[HSE] AlCaGeH [P3m1, no. 156]: electron effective mass m* = 0.25 m0
[LDA] TiInNaF6 [P312, no. 149] (remark: doubtful): electron effective mass m* = 4.25 m0